Calculated properties

According to DFT-r2SCAN, a neutral silicon vacancy (V_Si) (5-fold site) in Ca3Au8Si3 [P-1, triclinic] (28-atom simulation cell, with respect to the elemental phases) (remark: doubtful: it includes the strain energy of another functional's geometry) has an energy of formation of 0.58 eV.

According to MS0, neutral bromine on the molybdenum site (Br_Mo) in Mo3S3Br [R-3, rhombohedral] (28-atom supercell) has a density of electronic states g(E) within roughly 0.4 eV on either side of the Fermi level of 0.416 states/eV per atom.

According to DFT-r2SCAN, Mo5B2P [I4/mcm, tetragonal] has a B_0 of 290 GPa.

According to DFT-PBEsol, an aluminum atom occupying a copper lattice site (Al_Cu) in Cu6MnO8 [I4/mmm, tetragonal] (substituted fraction x = 1/12) has a density of electronic states g(E) within roughly 0.4 eV on either side of the Fermi level of 0.422 states/eV per atom, a spin polarisation near the Fermi level of 10.68 % and a M_tot per cell of 5.785 μ_B.

According to r2SCAN+D3(BJ)-ATM, a (001)-oriented Rh4InSe8 surface [F-43m, cubic] (10.5 Å thick) has a density of electronic states g(E) within roughly 0.2 eV on either side of the Fermi level of 0.499 states/eV per atom.

At the DFT-r2SCAN level, Ti7BiGa4N4 [Cm, monoclinic] (closely spaced dopants) shows a density of electronic states g(E) within roughly 0.4 eV on either side of the Fermi level of 0.443 states/eV per atom and an energy of the pair relative to the two isolated defects of -3.239 eV.

At the DFT-r2SCAN level, Sr4RhAg2 [C2/m, monoclinic] shows a volume per atom of 33.7 Å^3/atom.

At the PET-OMat-S+D3(BJ) (machine-learned potential) level, Sb4SeSTe4 [Pm, monoclinic] shows a B_0 of 36 GPa.

According to rVV10, a neutral bismuth vacancy (V_Bi) (site 2 of 4) in Bi4Sb2SeTe8 [P3m1, trigonal] (45-atom supercell) (remark: doubtful: the moment doesn't fit the electron count, so bands are partly filled on this k-mesh) has a M_tot per cell of 1.213 μ_B and a maximum site-projected spin moment of 0.123 μ_B.

According to DFT-PBEsol, a (101) film of ZrCo2Ni4 (about 11 Å thick (on the ordered crystal's own axes)) has a work function Φ of 4.96 eV.

At the DFT-PBEsol level, a mercury atom occupying an aluminum lattice site (Hg_Al) (site 4 of 6) in GaAl6P6Sb [Cm, monoclinic] (substituted fraction x = 1/18) shows a density of electronic states g(E) within roughly 0.4 eV on either side of the Fermi level of 0.074 states/eV per atom.

According to DFT-PBEsol, a neutral calcium vacancy (V_Ca) in Ca2CoNi3P4 [P-4m2, tetragonal] (40-atom simulation cell, with respect to the elemental phases) has an energy of formation of 3.57 eV.